DFT results

We ran r²SCAN on CBTSe [Ama2] and found that its ρ is 5.43 g/cm^3, its formation energy with respect to competing phases is -1 meV/atom and its cohesion energy is 3.78 eV per atom. In experiments on BaCu2SnSe4 (Ama2), the density is 5.501 g/cm³ (orthorhombic, X-ray density). When SrBi$_3$ [Pm$\bar{3}$m] is calculated with r²SCAN, the ρ is 9.20 g/cm^3, the formation energy with respect to competing phases is 55 meV/atom, the cohesion energy is 2.64 eV per atom and the DOS at E$_F$ is 0.44 per eV per atom. When LaPtSi$_2$ [Cmcm] is calculated with r²SCAN, the ρ is 8.23 g/cm^3, the formation energy with respect to competing phases is -23 meV/atom, the cohesion energy is 5.84 eV per atom and the DOS at E$_F$ is 0.33 per eV per atom. When LiRh6SiP3 [P-6m2] is calculated with r²SCAN, the ρ is 8.25 g/cm^3, the cohesion energy is 5.31 eV per atom and the DOS at E$_F$ is 0.40 per eV per atom.